{"compound": "gaseous NbH4F", "method": "ωB97X-D3(BJ)", "permanent dipole moment [D]": 0.87}
{"compound": "gaseous W(OH)2Cl3", "method": "ωB97X-D3(BJ)", "permanent dipole moment [D]": 2.50}